## LaYHf<sub>2</sub>O<sub>7</sub> (space group Imma, No. 74)
PBEsol results
unit-cell parameter a: 7.448 Å
b-axis lattice constant: 7.450 Å
c-axis lattice parameter: 10.55 Å
calculated density: 7.904 g/cm³
mean nearest-neighbor separation: 2.118 Å
smallest first-neighbour distance of oxygen: 2.061 Å

## ordered Mg<sub>0.5</sub>Zn<sub>0.5</sub>O (space group Pm, No. 6), -1% isotropic strain within the (010) plane
PBE results
unit-cell parameter a: 5.636 Å
b-axis lattice constant: 3.335 Å
c-axis lattice parameter: 10.35 Å
calculated density: 4.154 g/cm³
mean nearest-neighbor separation: 1.986 Å
smallest first-neighbour distance of zinc: 1.993 Å

## Cs<sub>2</sub>TlNiF<sub>6</sub> (space group Fm-3m, No. 225), under 5 GPa pressure
LDA results
unit-cell parameter a: 8.508 Å
calculated density: 6.933 g/cm³
mean nearest-neighbor separation: 2.157 Å
smallest first-neighbour distance of nickel: 1.881 Å
d<sub>max</sub> from Ni to its first coordination shell: 1.881 Å
volume change: -6.684 %

## NbRuCo (space group Imma), -2% biaxial strain in the (100) plane
PBEsol results
unit-cell parameter a: 4.878 Å
b-axis lattice constant: 4.881 Å
c-axis lattice parameter: 6.761 Å
calculated density: 10.44 g/cm³
mean nearest-neighbor separation: 2.540 Å
smallest first-neighbour distance of cobalt: 2.415 Å

## Mn<sub>2</sub>Ni<sub>3</sub>O<sub>8</sub> (space group C2/m, No. 12)
PBE+U results
unit-cell parameter a: 9.319 Å
b-axis lattice constant: 5.796 Å
c-axis lattice parameter: 4.908 Å
conventional unit-cell parameter β: 93.30 deg

## SrAs<sub>2</sub>V<sub>2</sub>O<sub>8</sub> (space group R-3, No. 148)
PBE+U results
unit-cell parameter a: 5.086 Å
c-axis lattice parameter: 23.08 Å

## LiAuO (space group Fddd, No. 70), under 10 GPa pressure
PBE results
unit-cell parameter a: 7.630 Å
b-axis lattice constant: 7.876 Å
c-axis lattice parameter: 9.478 Å
calculated density: 10.26 g/cm³
mean nearest-neighbor separation: 1.970 Å
smallest first-neighbour distance of gold: 2.082 Å

## HfSi<sub>2</sub>O<sub>6</sub> (space group C222, No. 21), under 2 GPa pressure
PBEsol results
unit-cell parameter a: 5.155 Å
b-axis lattice constant: 9.747 Å
c-axis lattice parameter: 5.955 Å
calculated density: 3.670 g/cm³
mean nearest-neighbor separation: 1.649 Å

## ordered GaP<sub>0.5</sub>As<sub>0.5</sub> (space group P3m1, No. 156)
PBEsol results
unit-cell parameter a: 3.909 Å
c-axis lattice parameter: 6.447 Å
calculated density: 4.776 g/cm³
mean nearest-neighbor separation: 2.382 Å
smallest first-neighbour distance of gallium: 2.364 Å
d<sub>max</sub> from Ga to its first coordination shell: 2.455 Å

## TiSiO<sub>4</sub> (space group P2/c, No. 13), under 8 GPa pressure
PBEsol results
unit-cell parameter a: 5.117 Å
b-axis lattice constant: 5.135 Å
c-axis lattice parameter: 5.031 Å
calculated density: 4.056 g/cm³
mean nearest-neighbor separation: 1.791 Å
smallest first-neighbour distance of oxygen: 1.763 Å

## GeSc<sub>2</sub>Se<sub>2</sub>Te<sub>2</sub> (space group I-4m2, No. 119), +0.8% isotropic strain within the (001) plane
PBEsol results
unit-cell parameter a: 5.633 Å
c-axis lattice parameter: 11.39 Å
calculated density: 5.288 g/cm³
mean nearest-neighbor separation: 2.775 Å
smallest first-neighbour distance of germanium: 2.819 Å
d<sub>max</sub> from Ge to its first coordination shell: 2.885 Å

## KNaTiO<sub>3</sub> (space group C2/c, No. 15), +1.5% [010] uniaxial strain
PBEsol results
unit-cell parameter a: 5.739 Å
b-axis lattice constant: 11.15 Å
c-axis lattice parameter: 5.426 Å
calculated density: 3.049 g/cm³
mean nearest-neighbor separation: 2.072 Å
smallest first-neighbour distance of sodium: 2.310 Å

## LuTeVO6 (space group P-31c)
PBE+U results
unit-cell parameter a: 5.285 Å
c-axis lattice parameter: 9.365 Å

## ZnSn<sub>2</sub>GeO<sub>4</sub> (space group Cm, No. 8), under 8 GPa pressure
rev-vdW-DF2 results
unit-cell parameter a: 4.646 Å
b-axis lattice constant: 4.441 Å
c-axis lattice parameter: 10.72 Å
calculated density: 6.814 g/cm³
mean nearest-neighbor separation: 2.026 Å
smallest first-neighbour distance of tin: 2.071 Å

## AlAsO<sub>4</sub> (space group I-4, No. 82)
PBEsol results
unit-cell parameter a: 5.122 Å
c-axis lattice parameter: 7.566 Å
calculated density: 2.776 g/cm³
mean nearest-neighbor separation: 1.706 Å
measured: AlAsO4 (trigonal, P3121): density = 3.36 g/cm³ (293 K, X-ray density)

## Ca<sub>2</sub>Ni<sub>6</sub>P<sub>5</sub> (space group I4/mmm, No. 139), -1.5% [001] uniaxial strain
PBEsol results
unit-cell parameter a: 3.843 Å
c-axis lattice parameter: 23.24 Å
calculated density: 5.683 g/cm³
mean nearest-neighbor separation: 2.349 Å
smallest first-neighbour distance of calcium: 2.936 Å
d<sub>max</sub> from Ca to its first coordination shell: 2.987 Å